Calculated properties

- O interstitial in amorphous Ga-Zn-O (Ga:Zn = 1:5), mean over sites: r2SCAN + transition-state theory (remark: a learned potential made the glass; not checked against measurements; it may sooner change its charge at some sites; a lower hop is often missed) lg of the lowest-barrier migration-hop rate of the surplus oxide ion in s⁻¹, charge -2, at 100 °C 3.7, lg of the lowest-barrier migration-hop rate of the surplus oxide ion in s⁻¹, charge -2, at 250 °C 6.4, lg of the lowest-barrier migration-hop rate of the surplus oxide ion in s⁻¹, charge -2, at 400 °C 8.0
- zinc-blende AsGa (space group F-43m), (H_i–Se_As) defect complex, charge +1, spin 1/2, about C3v symmetry, nucleus: Ga with 4 As at 2.44 to 2.45 Å, 6.82 Å from the atom with the most spin, mean of 3 alike: PBEsol on HSE06 geometries (remark: this charge is never the stable one) spin density integrated over the atom's Voronoi cell 0.014 electrons
- wurtzite GaN (space group P6_3mc), (v_N–Cd_Ga) defect complex, charge +1, spin 1/2, about Cs symmetry, nucleus: Ga with 4 N at 1.89 to 1.96 Å, 3.18 Å from the atom with the most spin: PBEsol on HSE06 geometries (remark: this charge is never the stable one; rough, as it's sensitive to the k-mesh; the isotropic part lacks core polarization) gallium-69 contact hyperfine constant 17.6 MHz, Ga-69 dipolar hyperfine constant A_dip (A∥ = A_iso + 2A_dip) 1.00 MHz
- (101) surface of α-cristobalite SiO2 with 4.9 Q³ silanols/nm², band of the Si-O stretch of OH bonded to Si (one mode per cell) at the reacting site after the step O-MoCl4* + H2S → O-MoCl3(SH)* + HCl (earlier: MoCl5 binds at O-H and loses Cl as HCl), 1.6 nm² cell: rev-vdW-DF2 (remark: the product may have lower forms) avg. bond length (stretching bonds) 1.643 Å
- sphalerite-type CdTe, v_Te, charge 0, atom: Cd with 3 Te at 2.76 to 2.77 Å, 3.4 Å from the defect: r2SCAN ΔSCF (remark: such values missed their lab check, which had only other elements) ΔBE(Cd 3d) vs. defect-free bulk 0.46 eV, Cd 3d BE shift due to initial-state effects, relative to the perfect lattice 0.41 eV, final-state relaxation contribution to the Cd 3d BE shift from the perfect-lattice value 0.05 eV
- HfN (space group Fm-3m), Br_i, Br takes a site of N and pushes that atom out, under 1 bar each of HBr and H2, if no compound forms: r2SCAN meta-GGA (remark: not checked against measurements; the small cell strains the interstitial, raising its energy) log10 of the equilibrium concentration of dissolved Br in atoms per host atom at 100 °C -148.5, log10 of the equilibrium concentration of dissolved Br in atoms per host atom at 400 °C -84.6, log10 of the equilibrium concentration of dissolved Br in atoms per host atom at 800 °C -54.9
- Mo3Si (space group Pm-3n), migration of the vanadium interstitial: optB86b-vdW on r2SCAN geometries (remark: not checked against measurements) migration barrier in all three dimensions 0.71 eV, dissolution energy of V at the rate-limiting saddle point (reference: bulk vanadium) 6.64 eV
- diamond(111), with one H on each top C atom, after replacing 18.3 H per nm² by Cl, reaction H(surface) + HCl(g) → Cl(surface) + H2(g), 0.88 nm² cell: rev-vdW-DF2//r2SCAN+rVV10 (remark: r2SCAN+rVV10 missed its lab check on metals; a rebuilt layer, which a real surface needn't reach) mean reaction energy between zero coverage and this coverage 2.06 eV, coverage-averaged reaction energy, 13.7 nm⁻² → this coverage 2.16 eV